Computed values

HfTa2Ge6 (C222), (001) surface, 20.5 Å film by r²SCAN -> surface energy 2.04 J/m2
hcp cadmium metal (P6_3/mmc, hexagonal), (10-11) facet, 7.1 Å film by GGA-PBE (remark: doubtful: the cells may differ in a second way, such as a distortion that only some of them made, so their differences needn't come from the stated change) -> separation of the film's two opposite outermost atomic planes 5.620 angstrom